Relaxed structures from a DFT study of Al(C2H5)2 adsorbed on Al/Cu-terminated η2-CuAl(001) (axes b < c < a)

They can include metastable forms and reference structures, such as a clean host or a free molecule. Learned potentials proposed many of the starting structures, and made any amorphous part.

A slab (Al61C4Cu55H10), relaxed in rev-vdW-DF2 with the first 80 atoms held:
130
Lattice="11.861 0 0 -5.7262 10.3872 0 0 0 30" pbc="T T F"
Al 3.222 1.439 6
Cu 5.719 1.651 6.026
Al -0.295 3.516 6
Cu 2.202 3.728 6.026
Al 8.048 5.594 6
Cu -1.315 5.806 6.026
Al 4.531 7.671 6
Cu 7.028 7.883 6.026
Al 1.013 9.749 6
Cu 3.511 9.961 6.026
Al 8.217 1.863 6.053
Al 4.699 3.94 6.053
Al 1.182 6.018 6.053
Al -2.335 8.095 6.053
Al 6.008 10.173 6.053
Cu 1.074 1.818 7.314
Cu 9.417 3.895 7.314
Cu 5.9 5.973 7.314
Cu 2.382 8.05 7.314
Cu -1.135 10.128 7.314
Cu 10.333 1.429 7.399
Cu 6.815 3.507 7.399
Cu 3.298 5.584 7.399
Cu -0.219 7.662 7.399
Cu -3.737 9.739 7.399
Al 5.745 1.694 8.638
Al 2.228 3.772 8.638
Al -1.29 5.849 8.638
Al 7.054 7.926 8.638
Al 3.536 10.004 8.638
Al 2.954 0.985 8.86
Al -0.563 3.063 8.86
Al 7.78 5.14 8.86
Al 4.263 7.217 8.86
Al 0.745 9.295 8.86
Al 0.163 0.276 9.083
Al 8.507 2.353 9.083
Al 4.989 4.431 9.083
Al 1.472 6.508 9.083
Al -2.046 8.586 9.083
Cu 7.436 0.541 10.321
Cu 3.919 2.618 10.321
Cu 0.401 4.696 10.321
Cu -3.116 6.773 10.321
Cu 5.227 8.851 10.321
Cu 4.834 0.152 10.406
Cu 1.317 2.229 10.406
Cu -2.201 4.307 10.406
Cu 6.143 6.384 10.406
Cu 2.625 8.462 10.406
Al 9.552 0.107 11.668
Cu 0.189 0.319 11.694
Al 2.686 0.531 11.72
Al 6.035 2.185 11.668
Cu 8.532 2.397 11.694
Al -0.832 2.608 11.72
Al 2.517 4.262 11.668
Cu 5.015 4.474 11.694
Al 7.512 4.686 11.72
Al -1 6.34 11.668
Cu 1.497 6.551 11.694
Al 3.995 6.763 11.72
Al -4.518 8.417 11.668
Cu -2.02 8.629 11.694
Al 0.477 8.841 11.72
Cu 7.404 0.486 12.982
Cu 3.886 2.564 12.982
Cu 0.369 4.641 12.982
Cu -3.148 6.718 12.982
Cu 5.195 8.796 12.982
Cu 4.802 0.097 13.067
Cu 1.284 2.175 13.067
Cu -2.233 4.252 13.067
Cu 6.111 6.33 13.067
Cu 2.593 8.407 13.067
Al 0.214 0.362 14.305
Al 8.557 2.44 14.305
Al 5.04 4.517 14.305
Al 1.523 6.595 14.305
Al -1.995 8.672 14.305
Al 5.788 1.755 14.53
Al 2.262 3.842 14.526
Al -1.248 5.91 14.527
Al 3.573 10.08 14.527
Al 7.064 7.94 14.624
Al -0.537 3.111 14.737
Al 7.831 5.154 14.734
Al 4.253 7.271 14.742
Al 2.986 1.039 14.769
Al 0.784 9.348 14.752
Cu 10.277 1.288 16.075
Cu 6.725 3.366 16.068
Cu 3.217 5.434 16.076
Cu -2.862 7.211 16.144
Cu -0.292 7.521 16.061
Cu 5.476 9.28 16.124
Cu -3.854 9.636 16.11
Cu 7.706 0.987 16.172
Cu 4.163 3.039 16.177
Cu 0.663 5.14 16.167
Al -1.553 9.36 17.017
Al 8.933 3.073 17.109
Al 5.426 5.171 17.121
Al 1.901 7.228 17.119
Cu -0.488 3.25 17.232
Cu 7.877 5.296 17.226
Cu 4.353 7.374 17.235
Cu 3.03 1.123 17.309
Al 5.532 1.332 17.333
Al 1.962 3.336 17.275
Al -1.518 5.494 17.323
Cu 0.869 9.463 17.255
Al 3.333 9.625 17.31
Al 0.464 0.988 17.46
Al 6.839 7.564 17.529
Al -3.906 9.568 18.771
H 10.98 0.539 19.275
C 0.179 0.401 19.567
H -1.853 8.624 19.951
H 0.515 2.496 20.089
H 6.233 9.814 20.098
C -2.696 9.236 20.323
C 0.613 1.499 20.546
H -2.247 10.19 20.646
H 1.664 1.386 20.85
H -3.817 7.557 21.178
H -0.005 1.49 21.458
C -3.385 8.52 21.493
H -4.204 9.122 21.917
H -2.682 8.312 22.316

A slab (Al61C4Cu55H10), relaxed in rev-vdW-DF2 with the first 80 atoms held:
130
Lattice="11.861 0 0 -5.7262 10.3872 0 0 0 30" pbc="T T F"
Al 3.222 1.439 6
Cu 5.719 1.651 6.026
Al -0.295 3.516 6
Cu 2.202 3.728 6.026
Al 8.048 5.594 6
Cu -1.315 5.806 6.026
Al 4.531 7.671 6
Cu 7.028 7.883 6.026
Al 1.013 9.749 6
Cu 3.511 9.961 6.026
Al 8.217 1.863 6.053
Al 4.699 3.94 6.053
Al 1.182 6.018 6.053
Al -2.335 8.095 6.053
Al 6.008 10.173 6.053
Cu 1.074 1.818 7.314
Cu 9.417 3.895 7.314
Cu 5.9 5.973 7.314
Cu 2.382 8.05 7.314
Cu -1.135 10.128 7.314
Cu 10.333 1.429 7.399
Cu 6.815 3.507 7.399
Cu 3.298 5.584 7.399
Cu -0.219 7.662 7.399
Cu -3.737 9.739 7.399
Al 5.745 1.694 8.638
Al 2.228 3.772 8.638
Al -1.29 5.849 8.638
Al 7.054 7.926 8.638
Al 3.536 10.004 8.638
Al 2.954 0.985 8.86
Al -0.563 3.063 8.86
Al 7.78 5.14 8.86
Al 4.263 7.217 8.86
Al 0.745 9.295 8.86
Al 0.163 0.276 9.083
Al 8.507 2.353 9.083
Al 4.989 4.431 9.083
Al 1.472 6.508 9.083
Al -2.046 8.586 9.083
Cu 7.436 0.541 10.321
Cu 3.919 2.618 10.321
Cu 0.401 4.696 10.321
Cu -3.116 6.773 10.321
Cu 5.227 8.851 10.321
Cu 4.834 0.152 10.406
Cu 1.317 2.229 10.406
Cu -2.201 4.307 10.406
Cu 6.143 6.384 10.406
Cu 2.625 8.462 10.406
Al 9.552 0.107 11.668
Cu 0.189 0.319 11.694
Al 2.686 0.531 11.72
Al 6.035 2.185 11.668
Cu 8.532 2.397 11.694
Al -0.832 2.608 11.72
Al 2.517 4.262 11.668
Cu 5.015 4.474 11.694
Al 7.512 4.686 11.72
Al -1 6.34 11.668
Cu 1.497 6.551 11.694
Al 3.995 6.763 11.72
Al -4.518 8.417 11.668
Cu -2.02 8.629 11.694
Al 0.477 8.841 11.72
Cu 7.404 0.486 12.982
Cu 3.886 2.564 12.982
Cu 0.369 4.641 12.982
Cu -3.148 6.718 12.982
Cu 5.195 8.796 12.982
Cu 4.802 0.097 13.067
Cu 1.284 2.175 13.067
Cu -2.233 4.252 13.067
Cu 6.111 6.33 13.067
Cu 2.593 8.407 13.067
Al 0.214 0.362 14.305
Al 8.557 2.44 14.305
Al 5.04 4.517 14.305
Al 1.523 6.595 14.305
Al -1.995 8.672 14.305
Al 5.787 1.755 14.527
Al -1.254 5.925 14.527
Al 7.097 7.987 14.53
Al 3.57 10.073 14.527
Al 2.238 3.785 14.623
Al 3.005 0.999 14.734
Al -0.573 3.116 14.742
Al 0.771 9.344 14.737
Al 7.819 5.193 14.752
Al 4.295 7.271 14.769
Cu 10.252 1.279 16.076
Cu 4.173 3.055 16.143
Cu 6.743 3.365 16.06
Cu 0.65 5.125 16.124
Cu 3.18 5.48 16.109
Cu -0.275 7.519 16.074
Cu -3.827 9.598 16.068
Cu 7.698 0.984 16.167
Cu -2.846 7.219 16.172
Cu 5.471 9.271 16.177
Al 5.482 5.205 17.017
Al 0.6 1.015 17.121
Al 8.937 3.072 17.119
Al -1.619 9.304 17.11
Cu 3.052 1.14 17.226
Cu -0.473 3.218 17.235
Cu 0.821 9.481 17.233
Al 5.517 1.339 17.323
Cu 7.904 5.307 17.255
Al -1.493 5.47 17.31
Cu 4.338 7.354 17.309
Al 6.841 7.564 17.333
Al 3.271 9.567 17.276
Al 2.013 3.407 17.528
Al 1.772 7.219 17.461
Al 3.129 5.411 18.77
H 0.427 6.77 19.276
C 1.487 6.627 19.567
H 5.171 4.454 19.959
H 1.403 5.651 20.094
H 1.822 8.72 20.099
C 4.335 5.078 20.326
C 1.925 7.721 20.55
H 4.795 6.029 20.642
H 2.978 7.607 20.847
H 3.193 3.419 21.192
C 3.637 4.378 21.501
H 1.313 7.705 21.466
H 2.826 4.994 21.921
H 4.338 4.168 22.325

A slab (Al61C4Cu55H10), relaxed in rev-vdW-DF2 with the first 80 atoms held:
130
Lattice="11.861 0 0 -5.7262 10.3872 0 0 0 30" pbc="T T F"
Al 3.222 1.439 6
Cu 5.719 1.651 6.026
Al -0.295 3.516 6
Cu 2.202 3.728 6.026
Al 8.048 5.594 6
Cu -1.315 5.806 6.026
Al 4.531 7.671 6
Cu 7.028 7.883 6.026
Al 1.013 9.749 6
Cu 3.511 9.961 6.026
Al 8.217 1.863 6.053
Al 4.699 3.94 6.053
Al 1.182 6.018 6.053
Al -2.335 8.095 6.053
Al 6.008 10.173 6.053
Cu 1.074 1.818 7.314
Cu 9.417 3.895 7.314
Cu 5.9 5.973 7.314
Cu 2.382 8.05 7.314
Cu -1.135 10.128 7.314
Cu 10.333 1.429 7.399
Cu 6.815 3.507 7.399
Cu 3.298 5.584 7.399
Cu -0.219 7.662 7.399
Cu -3.737 9.739 7.399
Al 5.745 1.694 8.638
Al 2.228 3.772 8.638
Al -1.29 5.849 8.638
Al 7.054 7.926 8.638
Al 3.536 10.004 8.638
Al 2.954 0.985 8.86
Al -0.563 3.063 8.86
Al 7.78 5.14 8.86
Al 4.263 7.217 8.86
Al 0.745 9.295 8.86
Al 0.163 0.276 9.083
Al 8.507 2.353 9.083
Al 4.989 4.431 9.083
Al 1.472 6.508 9.083
Al -2.046 8.586 9.083
Cu 7.436 0.541 10.321
Cu 3.919 2.618 10.321
Cu 0.401 4.696 10.321
Cu -3.116 6.773 10.321
Cu 5.227 8.851 10.321
Cu 4.834 0.152 10.406
Cu 1.317 2.229 10.406
Cu -2.201 4.307 10.406
Cu 6.143 6.384 10.406
Cu 2.625 8.462 10.406
Al 9.552 0.107 11.668
Cu 0.189 0.319 11.694
Al 2.686 0.531 11.72
Al 6.035 2.185 11.668
Cu 8.532 2.397 11.694
Al -0.832 2.608 11.72
Al 2.517 4.262 11.668
Cu 5.015 4.474 11.694
Al 7.512 4.686 11.72
Al -1 6.34 11.668
Cu 1.497 6.551 11.694
Al 3.995 6.763 11.72
Al -4.518 8.417 11.668
Cu -2.02 8.629 11.694
Al 0.477 8.841 11.72
Cu 7.404 0.486 12.982
Cu 3.886 2.564 12.982
Cu 0.369 4.641 12.982
Cu -3.148 6.718 12.982
Cu 5.195 8.796 12.982
Cu 4.802 0.097 13.067
Cu 1.284 2.175 13.067
Cu -2.233 4.252 13.067
Cu 6.111 6.33 13.067
Cu 2.593 8.407 13.067
Al 0.214 0.362 14.305
Al 8.557 2.44 14.305
Al 5.04 4.517 14.305
Al 1.523 6.595 14.305
Al -1.995 8.672 14.305
Al 5.779 1.764 14.527
Al 2.269 3.832 14.527
Al 7.09 8.003 14.527
Al 3.58 10.064 14.53
Al -1.28 5.862 14.623
Al 2.98 1.034 14.738
Al -0.513 3.077 14.734
Al 7.771 5.193 14.742
Al 4.301 7.271 14.752
Al 0.777 9.348 14.769
Cu 10.243 1.288 16.068
Cu 6.734 3.356 16.076
Cu 0.656 5.133 16.143
Cu 3.225 5.443 16.061
Cu -2.867 7.202 16.124
Cu -0.337 7.558 16.109
Cu -3.792 9.597 16.075
Cu 7.68 0.962 16.177
Cu 4.181 3.062 16.167
Cu 5.497 9.297 16.172
Al 1.965 7.283 17.016
Al 0.59 0.995 17.11
Al 8.944 3.093 17.121
Al 5.419 5.15 17.119
Cu 3.03 1.171 17.233
Cu -0.466 3.217 17.226
Cu 7.87 5.296 17.235
Al 5.48 1.258 17.276
Al 2 3.416 17.323
Cu 4.387 7.385 17.255
Al 6.85 7.547 17.31
Cu 0.821 9.432 17.309
Al 3.324 9.642 17.333
Al -1.504 5.485 17.528
Al -1.745 9.296 17.461
Al -0.387 7.488 18.77
H -3.088 8.846 19.277
C -2.029 8.704 19.568
H 1.658 6.534 19.956
H 4.033 0.41 20.099
H -2.111 7.728 20.095
C 0.821 7.156 20.324
H 1.279 8.108 20.641
C -1.591 9.798 20.55
H -0.538 9.684 20.848
H -0.316 5.493 21.19
C 0.127 6.454 21.499
H -2.203 9.783 21.466
H -0.686 7.067 21.921
H 0.828 6.244 22.322

A slab (Al61C4Cu55H10), relaxed in rev-vdW-DF2 with the first 80 atoms held:
130
Lattice="11.861 0 0 -5.7262 10.3872 0 0 0 30" pbc="T T F"
Al 3.222 1.439 6
Cu 5.719 1.651 6.026
Al -0.295 3.516 6
Cu 2.202 3.728 6.026
Al 8.048 5.594 6
Cu -1.315 5.806 6.026
Al 4.531 7.671 6
Cu 7.028 7.883 6.026
Al 1.013 9.749 6
Cu 3.511 9.961 6.026
Al 8.217 1.863 6.053
Al 4.699 3.94 6.053
Al 1.182 6.018 6.053
Al -2.335 8.095 6.053
Al 6.008 10.173 6.053
Cu 1.074 1.818 7.314
Cu 9.417 3.895 7.314
Cu 5.9 5.973 7.314
Cu 2.382 8.05 7.314
Cu -1.135 10.128 7.314
Cu 10.333 1.429 7.399
Cu 6.815 3.507 7.399
Cu 3.298 5.584 7.399
Cu -0.219 7.662 7.399
Cu -3.737 9.739 7.399
Al 5.745 1.694 8.638
Al 2.228 3.772 8.638
Al -1.29 5.849 8.638
Al 7.054 7.926 8.638
Al 3.536 10.004 8.638
Al 2.954 0.985 8.86
Al -0.563 3.063 8.86
Al 7.78 5.14 8.86
Al 4.263 7.217 8.86
Al 0.745 9.295 8.86
Al 0.163 0.276 9.083
Al 8.507 2.353 9.083
Al 4.989 4.431 9.083
Al 1.472 6.508 9.083
Al -2.046 8.586 9.083
Cu 7.436 0.541 10.321
Cu 3.919 2.618 10.321
Cu 0.401 4.696 10.321
Cu -3.116 6.773 10.321
Cu 5.227 8.851 10.321
Cu 4.834 0.152 10.406
Cu 1.317 2.229 10.406
Cu -2.201 4.307 10.406
Cu 6.143 6.384 10.406
Cu 2.625 8.462 10.406
Al 9.552 0.107 11.668
Cu 0.189 0.319 11.694
Al 2.686 0.531 11.72
Al 6.035 2.185 11.668
Cu 8.532 2.397 11.694
Al -0.832 2.608 11.72
Al 2.517 4.262 11.668
Cu 5.015 4.474 11.694
Al 7.512 4.686 11.72
Al -1 6.34 11.668
Cu 1.497 6.551 11.694
Al 3.995 6.763 11.72
Al -4.518 8.417 11.668
Cu -2.02 8.629 11.694
Al 0.477 8.841 11.72
Cu 7.404 0.486 12.982
Cu 3.886 2.564 12.982
Cu 0.369 4.641 12.982
Cu -3.148 6.718 12.982
Cu 5.195 8.796 12.982
Cu 4.802 0.097 13.067
Cu 1.284 2.175 13.067
Cu -2.233 4.252 13.067
Cu 6.111 6.33 13.067
Cu 2.593 8.407 13.067
Al 0.214 0.362 14.305
Al 8.557 2.44 14.305
Al 5.04 4.517 14.305
Al 1.523 6.595 14.305
Al -1.995 8.672 14.305
Al 2.262 3.84 14.522
Al -1.246 5.913 14.527
Al 7.086 7.994 14.529
Al 3.586 10.073 14.525
Al 5.75 1.708 14.63
Al 2.94 1.036 14.732
Al -0.532 3.108 14.735
Al 0.797 9.311 14.742
Al 7.811 5.194 14.775
Al 4.292 7.277 14.75
Cu 7.691 0.966 16.125
Cu 10.237 1.311 16.07
Cu 4.179 3.052 16.143
Cu 6.784 3.351 16.117
Cu 3.21 5.453 16.054
Cu -0.313 7.519 16.077
Cu -3.815 9.591 16.068
Cu 0.663 5.142 16.169
Cu -2.866 7.188 16.18
Cu 5.489 9.302 16.171
Al 5.429 5.23 17.014
Al 0.586 0.994 17.11
Al 1.893 7.231 17.118
Al -1.608 9.329 17.122
Cu 3.044 1.145 17.224
Cu -0.436 3.218 17.227
Cu 0.838 9.452 17.236
Al 2.024 3.398 17.311
Cu 7.862 5.269 17.32
Al -1.545 5.404 17.277
Cu 4.35 7.404 17.252
Al 6.838 7.563 17.333
Al 3.302 9.64 17.306
Al 5.532 1.341 17.549
Al 8.984 2.955 17.46
Al 6.762 3.265 18.812
H 9.279 1.532 19.243
C 8.655 2.393 19.555
H 4.232 5.147 19.678
H 7.844 1.855 20.09
H -1.497 3.652 20.071
H 3.936 3.485 20.223
C 4.51 4.4 20.442
C 9.431 3.289 20.529
C 6.02 4.133 20.455
H 6.572 5.068 20.648
H 8.851 4.175 20.826
H 6.273 3.445 21.284
H 9.702 2.742 21.447
H 4.156 4.793 21.41

A slab (Al61C4Cu55H10), relaxed in rev-vdW-DF2 with the first 80 atoms held:
130
Lattice="11.861 0 0 -5.7262 10.3872 0 0 0 30" pbc="T T F"
Al 3.222 1.439 6
Cu 5.719 1.651 6.026
Al -0.295 3.516 6
Cu 2.202 3.728 6.026
Al 8.048 5.594 6
Cu -1.315 5.806 6.026
Al 4.531 7.671 6
Cu 7.028 7.883 6.026
Al 1.013 9.749 6
Cu 3.511 9.961 6.026
Al 8.217 1.863 6.053
Al 4.699 3.94 6.053
Al 1.182 6.018 6.053
Al -2.335 8.095 6.053
Al 6.008 10.173 6.053
Cu 1.074 1.818 7.314
Cu 9.417 3.895 7.314
Cu 5.9 5.973 7.314
Cu 2.382 8.05 7.314
Cu -1.135 10.128 7.314
Cu 10.333 1.429 7.399
Cu 6.815 3.507 7.399
Cu 3.298 5.584 7.399
Cu -0.219 7.662 7.399
Cu -3.737 9.739 7.399
Al 5.745 1.694 8.638
Al 2.228 3.772 8.638
Al -1.29 5.849 8.638
Al 7.054 7.926 8.638
Al 3.536 10.004 8.638
Al 2.954 0.985 8.86
Al -0.563 3.063 8.86
Al 7.78 5.14 8.86
Al 4.263 7.217 8.86
Al 0.745 9.295 8.86
Al 0.163 0.276 9.083
Al 8.507 2.353 9.083
Al 4.989 4.431 9.083
Al 1.472 6.508 9.083
Al -2.046 8.586 9.083
Cu 7.436 0.541 10.321
Cu 3.919 2.618 10.321
Cu 0.401 4.696 10.321
Cu -3.116 6.773 10.321
Cu 5.227 8.851 10.321
Cu 4.834 0.152 10.406
Cu 1.317 2.229 10.406
Cu -2.201 4.307 10.406
Cu 6.143 6.384 10.406
Cu 2.625 8.462 10.406
Al 9.552 0.107 11.668
Cu 0.189 0.319 11.694
Al 2.686 0.531 11.72
Al 6.035 2.185 11.668
Cu 8.532 2.397 11.694
Al -0.832 2.608 11.72
Al 2.517 4.262 11.668
Cu 5.015 4.474 11.694
Al 7.512 4.686 11.72
Al -1 6.34 11.668
Cu 1.497 6.551 11.694
Al 3.995 6.763 11.72
Al -4.518 8.417 11.668
Cu -2.02 8.629 11.694
Al 0.477 8.841 11.72
Cu 7.404 0.486 12.982
Cu 3.886 2.564 12.982
Cu 0.369 4.641 12.982
Cu -3.148 6.718 12.982
Cu 5.195 8.796 12.982
Cu 4.802 0.097 13.067
Cu 1.284 2.175 13.067
Cu -2.233 4.252 13.067
Cu 6.111 6.33 13.067
Cu 2.593 8.407 13.067
Al 0.214 0.362 14.305
Al 8.557 2.44 14.305
Al 5.04 4.517 14.305
Al 1.523 6.595 14.305
Al -1.995 8.672 14.305
Al 5.788 1.755 14.529
Al 2.262 3.841 14.527
Al -1.248 5.91 14.527
Al 3.573 10.08 14.526
Al 7.064 7.94 14.624
Al -0.537 3.111 14.738
Al 7.831 5.154 14.734
Al 4.253 7.271 14.742
Al 2.986 1.039 14.769
Al 0.784 9.348 14.753
Cu 10.277 1.287 16.075
Cu 6.725 3.366 16.068
Cu 3.217 5.434 16.076
Cu -2.862 7.21 16.144
Cu -0.292 7.52 16.06
Cu 5.477 9.279 16.124
Cu -3.854 9.636 16.11
Cu 7.706 0.987 16.172
Cu 4.163 3.039 16.177
Cu 0.663 5.139 16.167
Al -1.552 9.36 17.016
Al 8.934 3.072 17.11
Al 5.427 5.17 17.121
Al 1.902 7.227 17.119
Cu -0.488 3.249 17.233
Cu 7.878 5.295 17.226
Cu 4.353 7.373 17.235
Cu 3.03 1.122 17.309
Al 5.533 1.332 17.333
Al 1.962 3.335 17.276
Al -1.518 5.494 17.323
Cu 0.869 9.462 17.255
Al 3.333 9.624 17.31
Al 0.464 0.986 17.462
Al 6.84 7.563 17.53
Al -3.905 9.566 18.771
H 10.979 0.537 19.277
C 0.178 0.397 19.567
H -1.862 8.616 19.963
H 0.507 2.49 20.099
H 6.232 9.808 20.095
C -2.697 9.243 20.327
C 0.616 1.491 20.549
H -2.235 10.197 20.635
H 1.67 1.382 20.842
H -3.84 7.593 21.209
H 0.007 1.472 21.467
C -3.392 8.554 21.509
H -4.201 9.175 21.927
H -2.69 8.347 22.333
